Computed values

Task: estimate the DFT-PBEsol result for GaSc2N3 (No. 63) (+3% biaxial strain in (100), no Poisson relaxation) (remark: doubtful: two programs disagree under PBEsol).
Answer: energy relative to the unstrained cell 25.27 meV/atom

Q: What does PET-OMat-S (machine-learned potential) give for SrCu2O3 (No. 59) (uniaxial [001] strain of -1%)?
A: The energy relative to the unstrained cell is 0.432 meV/atom and the uniaxial stress, positive in tension is -0.978 GPa.

Task: estimate the vdW-DF result for K3AsP2 (No. 15) (uniaxial [100] strain of -0.8%).
Answer: energy relative to the unstrained cell 0.078 meV/atom and uniaxial stress, positive in tension -0.091 GPa

Q: What does rev-vdW-DF2 give for SnGeSeTe (No. 6) (biaxially strained by -3% in the (001) plane)?
A: The energy relative to the unstrained cell is 10.50 meV/atom and the mean in-plane stress, positive in tension is -1.859 GPa.

Q: What does EAM (force field) give for HfGa2-type TiAl2 (biaxially strained by -1.5% in the (001) plane)?
A: The energy relative to the unstrained cell is 4.177 meV/atom and the mean in-plane stress, positive in tension is -2.796 GPa.

Task: estimate the PET-OMat-S (machine-learned potential) result for Si3Ge6C (No. 160) (uniaxial [0001] strain of +1%).
Answer: energy relative to the unstrained cell 0.979 meV/atom and uniaxial stress, positive in tension 1.539 GPa

Task: estimate the DFT-PBEsol result for ordered MnAl1.5Ga1.5 (No. 21) (biaxially strained by +2.4% in the (001) plane) (remark: doubtful).
Answer: energy relative to the unstrained cell 10.94 meV/atom

Q: What does HSEsol give for CdHg4Se3STe (No. 20) (biaxially strained by -2% in the (010) plane)?
A: The energy relative to the unstrained cell is 3.332 meV/atom and the mean in-plane stress, positive in tension is -0.942 GPa.